DFT results

Compound; Symmetry; Method; Result
Al₁₂Ca₃Rh₄; P6₃/mmc, #194; DFT (r2SCAN); worst-axis ρ0λ 60.0 ×10⁻¹⁶ Ω m²
AlPt₂; Pnma, #62; DFT (r2SCAN); worst-axis ρ0λ 24.2 ×10⁻¹⁶ Ω m²
Ga₂RuSc; P2₁/m, #11; DFT (r2SCAN); worst-axis ρ0λ 24.6 ×10⁻¹⁶ Ω m²
C₃Ti₅V; C2/m, #12; DFT (r2SCAN); worst-axis ρ0λ 19.6 ×10⁻¹⁶ Ω m²
Mn₃RuTa₂; P6₃/mmc, #194; DFT (r2SCAN); worst-axis ρ0λ 27.2 ×10⁻¹⁶ Ω m²
TaNi2Te2S; P21/m; r2SCAN+rVV10; worst-axis ρ0λ 68.7 ×10⁻¹⁶ Ω m²
PrRh4B4; P42/nmc; DFT (r2SCAN); worst-axis ρ0λ 24.0 ×10⁻¹⁶ Ω m²
FeRhSe₄; P2₁/c, #14; DFT (r2SCAN); worst-axis ρ0λ 85.4 ×10⁻¹⁶ Ω m²
VCr3Mn4; Pmmm; DFT (r2SCAN); "worst-axis ρ0λ 17.6 ×10⁻¹⁶ Ω m²; transport spin polarisation 80 %"
YZn₈; I4/mmm, #139; DFT (r2SCAN); worst-axis ρ0λ 19.2 ×10⁻¹⁶ Ω m²
Ag₃SnTe₄; Pmn2₁, #31; r2SCAN+rVV10; worst-axis ρ0λ 49.1 ×10⁻¹⁶ Ω m²
AgTiZr₂; P4/mmm, #123; DFT (r2SCAN); worst-axis ρ0λ 28.2 ×10⁻¹⁶ Ω m²
NbRh3Al2; P4/mmm; DFT (r2SCAN); worst-axis ρ0λ 15.4 ×10⁻¹⁶ Ω m²
Ba₂HfIrO₆; R-3m, #166; DFT (r2SCAN); "worst-axis ρ0λ 108 ×10⁻¹⁶ Ω m²; transport spin polarisation -100 %"
CuGePd₅; C2/c, #15; DFT (r2SCAN); worst-axis ρ0λ 21.7 ×10⁻¹⁶ Ω m²
Au₃MnZn₄; I4/mmm, #139; DFT (r2SCAN); "worst-axis ρ0λ 15.2 ×10⁻¹⁶ Ω m²; transport spin polarisation 54 %"